Calculations on the (100) Mg$_{2}$Ir$_{5}$AlB$_{2}$ surface [P4/mbm, #127] with r²SCAN yield a surface energy per unit area of 2.4 J/m2.

Calculations on orthorhombic yttrium molybdate [Pbcn, #60] with GGA-PBEsol yield a total magnetic moment per atom of 0.0 μB/atom.

Calculations on Mo$_{3}$OsPt$_{2}$ [Pmma, #51] with GGA-PBEsol yield an enthalpy of formation of -0.3 eV/atom.

Calculations on luzonite-type In$_{0.75}$Ga$_{0.25}$As [P$\bar{4}$3m, #215] with r²SCAN yield a r2SCAN electronic dielectric constant of 13.08.

With r²SCAN, we obtain for Ba$_{2}$Ca$_{2}$Ni$_{13}$ [R$\bar{3}$m, #166] a ρ$_{calc}$ of 5.58 g cm⁻³, a signed distance to the hull of all other phases (positive above) of 33 meV/atom, a cohesive energy per atom of 4.07 eV/atom and a DOS at the Fermi level of 0.84 per eV per atom.

Calculations on lutetium aluminium garnet (Lu$_{3}$Al$_{5}$O$_{12}$) [Ia$\bar{3}$d, #230] with a learned potential, on slabs that it relaxed and DFT didn't yield an area-weighted surface energy of the Wulff shape (MLIP-relaxed slabs, no DFT relaxation) of 2.16 J/m2, a fractional contribution of the dominant facet family to the Wulff surface area, using MLFF-relaxed rather than DFT-relaxed slabs of 62 %, an equilibrium morphology flatness from MLFF-optimised slabs without DFT re-optimisation of 1, a Wulff shape elongation (MLIP-relaxed slabs, no DFT relaxation) of 1 and a Wulff shape sphericity (MLIP-relaxed slabs, no DFT relaxation) of 0.96.

Calculations on YFe5Ge [P4/nmm] with r²SCAN yield a bulk modulus of 117 GPa.

With HSE, we obtain for Li2CdSiS4 [Pmn21] a computed smallest valence-to-conduction band separation at the same k-point of 3.90 eV and a computed E$_{g}$^SOC of 3.87 eV. In experiments on it, the band gap is 3.76 eV (orthorhombic).

With r²SCAN, we obtain for TlIn$_{6}$O$_{9}$F$_{3}$ [P1, #1] a shear modulus of elasticity of 50 GPa and a Young modulus of 135 GPa.

Calculations on SnBr2F2 [I4/mmm] with HSE yield a computed E$_{g}$ of 2.6 eV.

Calculations on the (0001) Ti$_{3}$Cd$_{2}$B$_{4}$ surface [P$\bar{3}$m1, #164] with GGA-PBEsol yield a surface energy per unit area of 1.0 J/m2.

Calculations on Zr$_{18}$O$_{4}$N$_{17}$ [C2/m, #12] with GGA-PBEsol yield an average volume per atom of 12 A^3/atom.

Calculations on ZrW3Zn [P4/nmm] with r²SCAN yield a total magnetic moment per atom of 0.0 μB/atom.

With optB86b-vdW, we obtain for Na$_{2}$MgSbBr [P$\bar{3}$m1, #164] an average volume per atom of 28 A^3/atom.

Calculations on the (11-2) surface of Ag12PbMg5Ge6Se24 [C2] with r²SCAN yield a surface energy per unit area of 0.3 J/m2.

With r²SCAN, we obtain for the (010) surface of SmMnSi2 [Cmcm] a surface energy per unit area of 1.3 J/m2.